{"compound": "the sixth transition state in the aqueous cleavage of the Si-N bond of Si(NH2)3-NHSi(OH)3 (a cluster model of silicon nitride) by HF with H3O⁺", "system": "3 further explicit waters, etchant at 1 mol/L, its parts already together, associative path; at this point: H transfer", "method": "ωB97M-V/SMD//B3LYP-D4", "Si–N(leaving group) Wiberg bond index": 0.46, "IAO-derived charge of the silicon center [e]": 1.78, "IAO-derived partial atomic charge on the N being displaced [e]": -0.95}
{"compound": "intermediate in the aqueous cleavage of the Si-N bond of Si(NH2)(OH)2-NH2 (a cluster model of silicon nitride) by H3PO4 with H3O⁺", "system": "3 further explicit waters, etchant at 1 mol/L, its parts already together, associative path; at this point: adduct", "method": "B3LYP-D4/C-PCM", "distance between the central Si and the leaving N [angstrom]": 1.939}
{"compound": "InGaZnO4 (amorphous, surface OH: 6.9 nm⁻²)", "system": "band of the O-H stretch of OH bonded to Ga (one mode per cell) at the reacting site before the step O-HfCl3* + H2O → O-HfCl2(OH)* + HCl (earlier: HfCl4 binds at O-H and loses Cl as HCl), 1.2 nm² cell", "method": "r2SCAN+rVV10", "remark": "such values missed their lab check in r2SCAN+rVV10; one small patch, and a learned potential made the glass; other bonds also changed, which the equation doesn't show", "harmonic normal-mode frequency [cm^-1]": 3800, "fundamental frequency in the Morse oscillator model [cm^-1]": 3614, "harmonic band position after H → D exchange [cm^-1]": 2766}
{"compound": "As substitution for Si at the Si-terminated CoSi2(111) ∥ bcc Ta(110) CSL interface", "system": "most stable site, one solute atom per 1.22 nm², matched at 5:8 surface cells, rotated by 24.7°, Ta strained by 0.5% and -1.5%", "method": "r2SCAN meta-GGA", "remark": "an idealized interface, with no sites tried inside the Ta", "shortest As-Co distance from the solute [angstrom]": 2.25, "shortest As-Ta distance from the solute [angstrom]": 2.51, "shortest As-Si distance from the solute [angstrom]": 2.69, "Q_Bader(As solute) [e]": -0.73, "Voronoi cell volume of the As solute [Å^3]": 14.0}
{"compound": "monoclinic ZrO2", "space_group": "P21/c", "system": "defect pair of Si on the Zr site and La on the Zr site, charge 0, spin 1/2, about C1 symmetry, nucleus: Zr with 7 O at 2.06 to 2.28 Å, 2.19 Å from the atom with the most spin", "method": "DD-PBE0 on HSE06 geometries", "remark": "a lower, rearranged state exists", "⁹¹Zr nuclear quadrupole coupling constant (NQCC) [MHz]": 12.2, "net spin within the atom's Voronoi cell [electrons]": -0.002}
{"compound": "bare hexagonal La2O3(0001)", "system": "etch step *OH + *OH → *O + H2O(g) (H2O forming from OH and a neighbouring OH; once the site has reacted with 2 HCl), 1.20 nm² cell", "method": "transition-state theory on r2SCAN+rVV10", "remark": "not checked against measurements; other bonds change too; the initial surface may have a lower form; the products lie above the transition state", "log10 rate constant for passage through the transition state (s⁻¹, T = 25 °C)": -2.1, "log10 rate constant for passage through the transition state (s⁻¹, T = 250 °C)": 4.3, "log10 rate constant for passage through the transition state (s⁻¹, T = 600 °C)": 7.6}
{"compound": "rock-salt CaO with 1 Zn for Ca in 16 formula units", "system": "stress-free, space group Im-3m, pseudocubic axes a ≤ b ≤ c, single domain at 0 K and fixed strain", "method": "DFT-LDA", "remark": "the same calculation in r2SCAN+rVV10 missed its lab check; functionals give different space groups", "average static dielectric constant": 37.6, "static κ along the a axis": 37.6, "static dielectric constant along b": 37.6, "static dielectric constant along c": 37.6}
{"compound": "N interstitial near the SiO2/Si3N4 interface", "system": "1.1 Å into the amorphous SiO2 from interface 2, bonded to 1 N + 1 Si at charge +1, bonded to 3 Si at charge -3", "method": "r2SCAN meta-GGA", "remark": "one site in one model; shallow levels aren't counted; includes a wider rearrangement of the stack; the defect moves or rebonds away from this site; its depth differs with its charge", "stable charge state q at EF = EV (amorphous Si3N4) [e]": 1, "stable charge state with the Fermi level at the conduction band minimum of a-Si3N4 [e]": -3}
{"compound": "the reaction Cu(hfac)(cod)* + O* → Cu(cod)* + CF3C(O)2CHC(CF3)O* on Cu(111)", "system": "cod: 1,5-cyclooctadiene, hfac: hexafluoroacetylacetonate", "method": "rev-vdW-DF2", "remark": "this method missed its lab check; the saddle is only one stage's, and another may be higher; a lower minimum lies just before the saddle; DFT didn't follow the whole path; the top lies below the separated reactants or products", "activation barrier with respect to the separately adsorbed reactants [eV]": -0.08}
{"compound": "bixbyite In2O3", "system": "Pd on the In site, charge 0, spin 1/2, on the In site with 6 O at a mean 2.18 Å, about Ci symmetry, nucleus: In with 6 O at 2.14 to 2.24 Å, 3.35 Å from the atom with the most spin, mean of 2 alike, the lower in axial coupling's size of 2 such", "method": "r2SCAN on HSE06 geometries", "NQCC of ¹¹⁵In [MHz]": 141, "net spin within the atom's Voronoi cell [electrons]": -0.001}
{"compound": "Ge-I", "system": "defect pair of In on a lattice site and In on a lattice site, net spin 0 μB at charge 0 and 1 μB at charge -1", "method": "HSE06 hybrid DFT", "remark": "the pair isn't bound at some charges; from an extrapolated curve; such barriers missed their lab check, and real ones can be far lower", "classical electron capture barrier at charge 0 from the configuration coordinate diagram [eV]": 0.14}
{"compound": "interstitial Sn in a-C:H (36 at.% H)", "system": "charge +2, mean over cells' lowest sites", "method": "r2SCAN meta-GGA", "remark": "this method missed its lab check; the glass is a bond-switching model; charge or spin leaves the guest in some cells", "distance from Sn to its nearest neighbor [angstrom]": 2.17}
{"compound": "gas-phase dissociative electron attachment e⁻ + PdH(hfac) → PdH⁻ + hfac", "system": "hfac: hexafluoroacetylacetonato", "method": "r2SCAN-D4//ωB97X-D3(BJ)", "remark": "not checked against measurements", "reaction threshold energy from thermochemistry at 0 K [eV]": 1.76}
{"compound": "clean (001)-oriented monoclinic HfO2 surface", "system": "surface Hf atom (bonded to 6 O, and to F of the adsorbate; 1.2 Å below the adsorbate-free surface's top heavy atom) beside reacted XeF2 (split into Xe (on Hf) and 2 × F (on Hf)), coverage 0.95 per nm²", "method": "PBEsol ΔSCF on r2SCAN+rVV10 geometries", "remark": "its lab check passed, but had no case like this; the surface is metastable, as it has a lower form; other products may be lower; less sure for a transition metal in a compound", "Hf 4f7/2 binding energy shift relative to the substrate peak [eV]": -0.01}
{"compound": "(101) surface of α-cristobalite SiO2 with 4.9 Q³ silanols per nm²", "system": "reaction OH* + EtOH → OEt* + H2O (surface group's replacement), 1.63 nm² cell", "method": "rev-vdW-DF2//r2SCAN+rVV10", "remark": "not checked against measurements", "E_act (adsorbed reactants → TS) [eV]": 1.40, "transition-state energy relative to the separated reactants [eV]": 0.57, "reverse activation energy relative to the adsorbed products [eV]": 1.36}
{"compound": "zinc-blende ZnTe", "system": "Zn vacancy, net spin 0 μB at charge 0 and 1 μB at charge -1", "method": "DD-r2SCAN + one-dimensional multiphonon theory with HSE06 coupling", "remark": "the spin is unsure; one vibration describes it poorly; from an extrapolated curve; other routes probably dominate; such values missed their lab check badly, and real capture can be far faster", "σp(T = 300 K) for direct multiphonon capture of a hole at a defect of charge -1 [cm²]": 2.6e-17}